| Crystal | Space group | System | Theory | Volume [Å³ per atom] |
|---|---|---|---|---|
| tritin tetraoxide | P21/c | - | r2SCAN+rVV10 | 16.1 |
| CClF3 | Cmc21 | at 1 GPa | HSE06+D3 | 15.1 |
| zirconium cobalt phosphide ZrCo6P4 | P-6m2 | +1.2% biaxial strain in the (10-10) plane | r2SCAN | 11.4 |
| Ga4AlPN6 | R3 | - | PET-OMat-S+D3(BJ) (machine-learned potential) | 11.3 |